{"compound": "InGaZnO4", "space_group": "P2/m, #10", "system": "lithium-for-zinc substitution paired with a silicon-for-gallium substitution, Ga and Zn ordered in rows, charge 0, atom: Li with 5 O at 1.95 to 2.41 Å, part of the defect", "method": "PBEsol ΔSCF on r2SCAN geometries", "remark": "such values missed their lab check, which had only other elements", "Li 1s binding energy minus that of lithium substituting for zinc in charge state -1 [eV]": 0.58}
{"compound": "B4 ZnO", "system": "lithium-for-zinc substitution paired with a vacant oxygen site, charge +1, atom: Li with 3 O at 1.87 to 1.88 Å, part of the defect", "method": "PBEsol ΔSCF on r2SCAN geometries", "remark": "such values missed their lab check, which had only other elements", "Li 1s binding energy minus that of lithium substituting for zinc in charge state -1 [eV]": 1.23}